Calculated properties

When the reactant complex of the gas-phase protolysis Cu(Me-amd) + N2H4 → Cu(NH2NH) + HMe-amd (singlet; HMe-amd: N,N'-dimethylacetamidine, Me-amd: N,N'-dimethylacetamidinate) is calculated with ωB97X-D3(BJ), the Cu–N distance (bond broken in the reaction) is 1.88 Å, the Cu-N Mayer bond order (bond broken by the reaction) is 0.77, the H–N distance (bond broken in the reaction) is 1.03 Å, the H-N Mayer bond order (bond broken by the reaction) is 1.00, the r(Cu–N) for the bond made in the reaction is 1.95 Å and the Mayer bond order for the copper–nitrogen bond established in the course of the reaction is 0.53.
We ran detailed balance with unit sticking on optB88-vdW//rev-vdW-DF2 on PtF$_5$ on the Si-terminated PtSi(011) surface (axes b < a < c) (remark: the same calculation in rev-vdW-DF2 missed its lab check on binding energies; some starts fell apart, so it may be short-lived) and found that its log10(k$_d$/s⁻¹) for desorption at 200 °C is -51.6, its log10(k$_d$/s⁻¹) for desorption at 300 °C is -39.7 and its log10(k$_d$/s⁻¹) for desorption at 400 °C is -31.3.
We ran r²SCAN ΔSCF on an O atom (neighbours Ga at 1.82 Å (which has 4 O), Zn at 1.98 Å (5 O), In at 2.08 Å (5 O)) in amorphous InGaZnO4 of low density (5.24 g/cm³) (defect-free, quenched sample 7) (remark: not checked against measurements; a learned potential made the glass) and found that its O 1s core-level shift (CLS) from the mean O binding energy in the pristine film is -0.39 eV.
When platinum replacing aluminum at the intrinsic stacking fault on the (111) plane in aluminum (Al) in Fm-3m, #225 is calculated with r²SCAN (VASP), the relaxation volume at a bulk-like site far from the fault plane is -4.5 Å3.
When the complex formed by a nitrogen-on-carbon substitution and a carbon vacancy in β-silicon carbide (3C polytype, charge 0, spin 1/2, about Cs symmetry, nucleus: C with 4 Si at 1.87 to 1.89 Å, 1.87 Å from the atom with the most spin, mean of 2 alike) is calculated with HSE06, the principal ¹³C hyperfine coupling constant of smallest magnitude is 10.5 MHz, the A(¹³C) principal value (second largest in magnitude) is 10.7 MHz, the ¹³C hyperfine tensor eigenvalue with the largest absolute value is 17.4 MHz and the core-polarization correction to the ¹³C Fermi-contact hyperfine coupling is -1.84 MHz.
We ran r2SCAN on polar orthorhombic (Pca21) ZrO2 with In on 6.25% of the cation sites and compensating vacancies on 1.56% of the O sites ((111) film at +2% biaxial strain, one quasi-random Zr30In2O63 cell) (remark: not checked against measurements) and found that its direction-averaged clamped-strain static permittivity is 29.2, its static dielectric constant normal to the film at fixed strain is 27.9, its orientationally averaged ε$_∞$ is 4.96, its κ along the long axis a (static, fixed strain) is 22.2, its clamped static relative permittivity along b is 30.7 and its static dielectric constant along the polar c axis at fixed strain is 34.8.
When one excess Ga atom in hydrogenated a-SiCN at 21 at.% H (in the +1 charge state, mean over the most stable site of each cell) is calculated with r2SCAN (remark: the glass is a bond-switching model; the guest binds to a flaw of the glass in some cells), the net atomic charge of Ga from Bader analysis is 1.08 e and the net magnetic moment (spin) is 0 μ_B.
When pyrrole adsorbed on bare W(110) (1.13 nm² cell, gas at 10 Pa) is calculated with transition-state theory on rev-vdW-DF2//r²SCAN+rVV10 (remark: this method missed its lab check on desorption), the log10 of the equilibrium site occupancy (fraction of sites) by the intact molecule at 250 °C, neglecting reactions is 0.0.